At the HSEsol level, the Al–Mg complex (Al_Ga–Mg_Ga) in β-Ga₂O₃ (most favourable atomic arrangement for each defect charge) (remark: the supercell may bias an open shell's anisotropy; not checked against measurements) shows a dE_f/dε for biaxial strain in the (001) plane, tension positive, q = 0 of -11 meV/% and a formation energy change per unit tensile strain under [100] uniaxial stress, defect charge 0 of -1 meV/%. At the DD-r2SCAN level, the Y–Y complex (Y_Zr–Y_Zr) in zircon (ZrSiO₄) (most favourable atomic arrangement for each defect charge) (remark: the spin is unsure; the supercell may bias an open shell's anisotropy; not checked against measurements) shows a dE_f/dε for biaxial strain in the (001) plane, tension positive, q = 0 of -370 meV/%, a minimum ∂E_form/∂ε over orientations, uniaxial tension along [100] with lateral relaxation, charge state 0 of -236 meV/% and a strain derivative of the defect formation energy for uniaxial stress along [100] (tensile strain positive), charge state 0, maximum over defect orientations of -116 meV/%. According to DD-r2SCAN, the Sn–Sn complex (Sn_Hf–Sn_Hf) in monoclinic HfO₂ (most favourable atomic arrangement for each defect charge) (remark: the supercell may bias an open shell's anisotropy; not checked against measurements) has a slope of defect formation energy vs. (001) biaxial tensile strain, charge state +1, Fermi level at VBM of 54 meV/% and a strain derivative of the defect formation energy under uniaxial tension along [100], charge state +1, Fermi level at the VBM of 10 meV/%. According to DD-r2SCAN, Hf on Al's site next to a vacancy of Al in alpha-Al2O3 in R-3c (in its lowest form at each charge) (remark: the supercell may bias an open shell's anisotropy; not checked against measurements) has a dE_f/dε for biaxial strain in the (001) plane, tension positive, q = 0 of -240 meV/%, a minimum ∂E_form/∂ε over orientations, uniaxial tension along [100] with lateral relaxation, charge state 0 of -123 meV/% and a strain derivative of the defect formation energy for uniaxial stress along [100] (tensile strain positive), charge state 0, maximum over defect orientations of -26 meV/%. According to HSE06, F on O's site next to N on O's site in HfSiO4 in I41/amd (in its lowest form at each charge) (remark: the supercell may bias an open shell's anisotropy; not checked against measurements) has a slope of defect formation energy vs. (001) biaxial tensile strain, charge state +1, Fermi level at VBM of -70 meV/%, a dE_f/dε for uniaxial stress ∥ [100] (ε > 0 in tension, q = +1, EF = E_VBM, min. over orientations) of -95 meV/% and a maximum strain derivative of the defect formation energy over orientations, uniaxial tension along [100], charge state +1, Fermi level at the VBM of 27 meV/%. At the r2SCAN level, Hf on Si's site next to N on O's site in alpha-quartz SiO2 in P3221 (in its lowest form at each charge) (remark: the pair may not be bound; the supercell may bias an open shell's anisotropy; not checked against measurements) shows a dE_f/dε for biaxial strain in the (001) plane, tension positive, q = 0 of -108 meV/%, a minimum ∂E_form/∂ε over orientations, uniaxial tension along [100] with lateral relaxation, charge state 0 of -83 meV/% and a strain derivative of the defect formation energy for uniaxial stress along [100] (tensile strain positive), charge state 0, maximum over defect orientations of 18 meV/%.